DFT results

At the HSE06 level, near-interfacial V_O (N added) in Si$_4$O$_5$N$_2$/Si(001) (0.3 Å from interface 1 on the amorphous Si$_4$O$_5$N$_2$ side) (remark: one site in one model; not checked against measurements) shows a passivation energy relative to N$_2$ molecules (negative if exothermic) with the Fermi level at Si midgap of -0.35 eV and an E(products) − E(reactants) for passivation by NH$_3$ yielding 3/2 H$_2$, with ε$_F$ at silicon midgap of 0.77 eV.